With rev-vdW-DF2//r²SCAN+rVV10, we obtain for the reaction N-H* + SiCl4 → N-SiCl3* + HCl on a-Si3N4 slab terminated by NH2 (4.3 nm⁻²) and NH (4.3 nm⁻²) (lateral cell area: 1.16 nm²) (remark: not checked against measurements; its edge-sharing tetrahedra may be unusually reactive; one patch of a glass that a learned potential made; the slab has a lower form) a reaction energy (from the separated reactants to the separated products) of -0.50 eV.

With vdW-DF2, we obtain for atomic N adsorbed on bare Mo(110) (coverage 0.89 per nm²) a shortest bond from adsorbate N to surface Mo of 1.99 Å.

Calculations on cubic cobalt disilicide (CoSi2) (Fm-3m, #225) (CaF2-type, under pure shear stress on (111) along [-1-12]) with r²SCAN (remark: not checked against measurements; in r2SCAN an instability sets in before the peak; the crystal gives way abruptly) yield an engineering shear strain at the peak stress of 42 %.

With r²SCAN, we obtain for Cl on O's site in amorphous In-Ga-Zn oxide (In:Ga:Zn = 5:1:6) (at an O site originally bonded to Ga at 1.82 Å, In at 2.13 Å, In at 2.19 Å, Fermi level at the conduction band minimum, against ½Cl2 and ½O2) (remark: a learned potential made the glass; not checked against measurements; one site in one model; in a larger cell the conduction band may take its electrons) a formation energy (charge -1) of 4.50 eV.

Calculations on orthorhombic YMg4Cu (Cmmm, #65) (relaxed using the r2SCAN functional, c the shortest axis and b the longest) with HSE yield a ballistic conductance per area (across the (001) plane) of 0.461 ×10¹⁵ S/m², a ballistic conductance per area (across the (100) plane) of 0.312 ×10¹⁵ S/m², a ballistic conductance per area (across the (010) plane) of 0.297 ×10¹⁵ S/m², a ballistic conductance per area (across the (110) plane) of 0.310 ×10¹⁵ S/m², a ballistic conductance per area (across the (101) plane) of 0.467 ×10¹⁵ S/m² and a ballistic conductance per area (across the (011) plane) of 0.463 ×10¹⁵ S/m².

Calculations on the reaction Hf(NMe2)4 → C8H23HfN4* + H* (by C-H scission; Hf(NMe2)4 = tetrakis(dimethylamido)hafnium) at a full inhibitor layer of butanoic acid (bound by nPrCOOH → C4H7O* + O* + ½ H2; 4.0 per nm²) on clean W(110) (lateral cell area: 1.48 nm²) with r²SCAN+rVV10 (remark: not checked against measurements; a product has no bond to the surface, and might desorb) yield a reaction energy (from the separated reactants to the adsorbed products) of -0.27 eV.

With LAK on r²SCAN geometries, we obtain for an O atom (bonded to 1 In, 1 Ga and 1 Zn at 1.81 to 2.09 Å) in amorphous InGaZnO4 with a low mass density of 4.75 g cm⁻³ (non-defective cell, melt-quench realization 4) (remark: such values missed their lab check; a learned potential made the glass) a quadrupole coupling C_Q of ¹⁷O of 3.57 MHz.

With r²SCAN with HSE06 band edges, we obtain for a Ni_Ge center in diamond-cubic germanium (remark: an unsure finite-size correction; spin-orbit coupling matters here, and is left out; less sure for a partly filled d or f shell; a charge may not be stable; this method missed its lab check) a transition level above valence band (-1/-2) of 0.61 eV and a transition level below conduction band (-1/-2) of 0.14 eV. In the lab, Ge (Fd-3m) shows a defect level above the valence band of 0.44 eV (for Ni, acceptor, second ionization level (E2)) and a defect level below the conduction band of 0.3 eV (for Ni, double acceptor, doubly charged A2-, resistivity).